DFT results

1. CH3CH2CH2 adsorbed on the (131) surface of C54-phase TiSi2 with mixed Si/Ti termination (lattice parameters a < b < c): rev-vdW-DF2 minimum adsorbate–surface C–Si distance 1.95 angstrom, minimum adsorbate–surface C–Ti distance 2.60 angstrom, minimum adsorbate–surface H–Ti distance 2.09 angstrom, length of the C–C bond in the adsorbed state 1.53 angstrom
2. vacuum-separated ZrO2 (100) slab containing 6 cation planes and constructed from the non-centrosymmetric orthorhombic structure (space group Pca2_1), ε_biaxial = +3%, bare slab, polar axis ∥ [001]: LDA on r2SCAN+rVV10 geometries (remark: not checked against measurements; it may have no barrier to the lower form; only metastable) surface energy σ (mean of both faces, relative to the equally strained crystal) 1.78 J/m2, energy relative to the unstrained bulk monoclinic (P21/c) phase 674.2 meV per cation, magnitude of the vacuum potential step across the slab 0.16 eV
3. borophosphosilicate glass with a 3:2:14 molar ratio of boron to phosphorus to silicon (model composition Si28B6P4O75), one CO molecule, at one cell's limiting aperture, a ring window of 7 Si, 2 B and 9 O atoms, centered 2.34 Å from the closest atom of the undeformed glass, nearest contact C–O 2.61 Å: r2SCAN on r2SCAN+rVV10 geometries (remark: not checked against measurements; the glass is a bond-switching model) Ea for permeation (highest transition state on the easiest route through the glass vs. the free gas) 0.68 eV, overall diffusion barrier along the optimal minimum-energy path (MEP) through the glass, referenced to the lowest-energy site 0.75 eV
4. fifth transition state in the aqueous cleavage of the Ti-O bond of Ti(OH)2F-OTi(OH)3 (a cluster model of TiO2) by H2O2 (keeping its O-O bond), 3 further explicit waters, etchant at 1 mol/L, a path on which the metal first binds the new group; at this point: Ti-O breaks: B3LYP-D4/C-PCM titanium–oxygen separation along the bond to the leaving group 2.832 angstrom, magnitude of the imaginary frequency ν‡ 82 1/cm
5. the aqueous cleavage of the Si-O bond of Si(CH3)2(OSi(CH3)3)-OSi(CH3)3 by acid hydrolysis with H3O⁺, 3 further explicit waters, etchant at 1 mol/L, direct path with no adduct: PBE0-D3(BJ)/SMD//B3LYP-D4 (remark: this method missed its lab check; the vibrations don't confirm a saddle; probably too high, as the hydronium must stay beside the bond) Gibbs energy of the transition state relative to the separated reactants (Si-O forms, Si-O breaks and H transfer, 25 °C) 91.5 kJ/mol
6. half-Heusler MgCuSb (F-43m), r2SCAN structure: r2SCAN ρ₀λ figure of merit in the constant-mean-free-path approximation 61.0 ×10⁻¹⁶ Ω m²
7. gaseous Ru(NH2), name: amidoruthenium: binary-encounter-Bethe (BEB) theory on Hartree-Fock orbitals with an ωB97M-V threshold (remark: not checked against measurements; Hartree-Fock's electronic state may differ from DFT's) total electron-impact ionization cross section Q_ion(8 eV) 0.151 Å², total electron-impact ionization cross section Q_ion(10 eV) 0.816 Å², total electron-impact ionization cross section Q_ion(12 eV) 1.71 Å², total electron-impact ionization cross section Q_ion(15 eV) 3.12 Å², total electron-impact ionization cross section Q_ion(20 eV) 5.18 Å², total electron-impact ionization cross section Q_ion(30 eV) 7.65 Å²
8. hydroxylated α-Al2O3(1-102) surface with 4.1 terminal and 4.1 bridging OH groups per nm², surface Al atom (bonded to 6 O; 1.5 Å below the surface's top heavy atom; one of 5 alike): r2SCAN ΔSCF on r2SCAN+rVV10 geometries Al 2p3/2 binding energy shift relative to the substrate peak 0.22 eV, Al 2p3/2 initial-state shift vs. the substrate line -0.08 eV, screening component of the substrate-referenced aluminum 2p3/2 binding-energy shift 0.30 eV
9. gaseous SnMe⁺, singlet, cation of: methyltin: ωB97X-D3(BJ) q_Hirshfeld(Sn) 0.99 e, total Hirshfeld charge of the methyl group 0.01 e
10. beta-Ga2O3, substitutional Co on the Ga site (Co_Ga), charge -1, spin 3/2, on the Ga site with 6 O at a mean 2.00 Å, about Cs symmetry, nucleus: Co with 6 O at 2.00 to 2.18 Å, part of the defect and with the most spin: HSE06 (remark: not checked against measurements) quadrupolar coupling constant CQ of ⁵⁹Co -103 MHz, asymmetry parameter η 0.65
11. zinc blende ZnO with Cd on 16.7% of the cation sites, stress-free, one quasi-random Zn40Cd8O48 cell: PBEsol (remark: not checked against measurements) a-axis length 4.627 angstrom
12. amorphous In-Ga mixed oxide with a molar In-to-Ga ratio of 3:1, In atom (with a share of the trapped electrons; neighbours O at 2.10, 2.12, 2.21, 2.30 and 2.40 Å; nearest metal In at 2.80 Å; 2.69 Å from the defect) at interstitial H (charge -1; as a hydroxyl; nearest metals In at 2.7 Å, In at 2.7 Å, In at 2.7 Å, In at 2.8 Å and In at 2.9 Å): HSE06 ΔSCF on r2SCAN geometries (remark: not checked against measurements; a learned potential made the glass; it may ionize in a larger cell; metals trap two of the electrons, and in HSE06 such forms are almost never as stable as charge +1; without the cell's charged background, about 0.2 eV higher per unit of positive charge) EB(In 3d) − ⟨EB(In 3d, defect-free film)⟩ -0.96 eV
13. [Sb(OH)4]⁻(aq), singlet seesaw complex: B3LYP-D4/C-PCM with no outer waters bond length r(O-H) at the H bearing the most positive charge 0.971 angstrom, zero-point energy 130.6 kJ/mol, CN of Sb 4
14. gaseous ZnBrI, name: bromoiodozinc: ωB97X-D3(BJ) q_Hirshfeld(Zn) 0.46 e, q_Hirshfeld(Br) -0.26 e, q_Hirshfeld(I) -0.20 e
15. P42/nmc-phase ZrO2 whose cation sites are 3.12% Sr and whose O sites are 1.56% vacant, the vacancies compensating the dopant, film constrained in plane to the (111) net of the polar phase, biaxially strained by -3%, own lowest-energy orientation, alloy modeled by one Zr31SrO63 SQS: r2SCAN+rVV10 (remark: the tetragonal cell is distorted, and is tetragonal only on average) average transverse effective charge Z*T of Sr 2.65 e, average transverse effective charge Z*T of Zr 5.26 e, average transverse effective charge Z*T of O -2.63 e
16. (101) surface of α-cristobalite SiO2 with 4.9 Q³ silanols/nm², band of the Si-O stretch of O bonded to Hf and Si (mixed with the Hf-O stretch of O bonded to Hf and Si; motion of the slab's own bonds; one mode per cell) at the reacting site after the step O-HfCl3* + H2S → O-HfCl2(SH)* + HCl (earlier: HfCl4 binds at O-H and loses Cl as HCl), simulation cell of 1.6 nm²: r2SCAN+rVV10 (remark: the product may have lower forms) ⟨d⟩ of the stretching bonds 1.617 angstrom, longitudinal Cartesian force constant between the bonded atoms 24.0 eV/Å², weight of the assigned motion in the band 52 %
17. the coincidence interface of Si-terminated NiSi2(111) with Si-terminated 3C-SiC(111), matched at 9:13 surface cells, rotated by 13.9°, SiC strained by 2.9% and 2.9%: PBEsol (remark: not checked against measurements; an idealized interface) W_sep for cleavage within the NiSi2, interfacial NiSi2 layer left on the interface 2.47 J/m2
18. gaseous SnHCl3⁺, doublet, cation of: trichlorohydridotin: ωB97X-D3(BJ) θ_max(Cl–Sn–H) 125 degrees
19. anatase TiO2, (100) film at +2% biaxial strain, space group Imma, the ideal anatase cell's axes: LDA (remark: the same calculation in r2SCAN+rVV10 missed its lab check; r2SCAN+rVV10 missed a lab check of how strain shifts anatase's soft mode) polar soft-mode frequency ωSM along a 275 1/cm, soft-mode frequency (E ∥ b) 194 1/cm, frequency of the c-polarised soft phonon 332 1/cm, fractional soft-mode contribution to ε_ion along a 0.66, soft-mode fraction of the ionic dielectric tensor component ε_ion,bb 0.89, Δε_soft/ε_ion along c 0.99
20. the gas-phase reaction Fe(guan)3 → Fe(guan)2 + guan, guan: N,N'-diisopropyl-2-dimethylamidoguanidinato: a collision-limit estimate on r2SCAN-D4//PBE0-D3(BJ) (remark: not checked against measurements; a ground state's spin is unsure) upper limit of log10 k∞ (k∞ in s⁻¹) at 200 °C 3.7, upper limit of log10 k∞ (k∞ in s⁻¹) at 300 °C 6.9, upper limit of log10 k∞ (k∞ in s⁻¹) at 400 °C 9.2
21. neutral Al atom interacting with a neutral Hg atom in vacuum, lowest electronic state found, relative to the separated-atom limit: scalar-relativistic CCSD(T) (remark: not checked against measurements) interaction energy ΔE_int at 0.6 Å 856.5 eV, interaction energy ΔE_int at 0.7 Å 513.0 eV, interaction energy ΔE_int at 0.8 Å 323.0 eV, interaction energy ΔE_int at 0.9 Å 207.3 eV, interaction energy ΔE_int at 1 Å 132.0 eV, interaction energy ΔE_int at 1.1 Å 84.73 eV
22. gas-phase dissociative electron attachment e⁻ + AlH2Me → AlH2 + CH3⁻: PBE0-D3(BJ)//ωB97X-D3(BJ) (remark: not checked against measurements) 0 K thermochemical threshold energy 3.43 eV
23. acid hydrolysis reaction [GeF4–F]⁻(aq) + H3O⁺(aq) (Ge–F cleavage), associative pathway, 3 additional explicit waters, etchant concentration 1 mol/L: ωB97M-V/C-PCM//B3LYP-D4 (remark: this method missed its lab check) G_rel of the reactant complex (RC) at 25 °C, with the infinitely separated reactants set to zero 27.9 kJ/mol, G(adduct intermediate) − G(separated reactants) at 25 °C 14.9 kJ/mol, Gibbs free energy ΔG at 25 °C of the second transition state, involving cleavage of the Ge–F bond and 2 hydrogen transfers, referenced to infinitely separated reactants 58.2 kJ/mol, Gibbs free energy change from the separated reactants to the product complex at 25 °C 21.3 kJ/mol
24. aqueous-phase Si-N cleavage by HF + H3PO4 in Si(NHSiH3)3-NH2 (SiN cluster model), associative mechanism, 3 additional explicit waters, preformed etchant complex at 1 mol/L: PBE0-D3(BJ)/SMD//B3LYP-D4 (remark: this method missed its lab check; the change with temperature is unreliable; ωB97M-V's Si-N barriers are far below those from measured etch rates) base-10 logarithm of the per-bond Eyring rate in s⁻¹ at 80 °C and a pre-associated etchant concentration of 1 mol L⁻¹ 2.6, base-10 logarithm of the per-bond Eyring rate in s⁻¹ at 160 °C and a pre-associated etchant concentration of 1 mol L⁻¹ 4.6